crystal, symmetry, case, theory, WF [eV]
Ti3PtN, "R-3c, no. 167", (11-20) facet, r2SCAN, 2.82
Pd8Au2Te, "C2/m, no. 12", (20-1) facet, r2SCAN, 4.98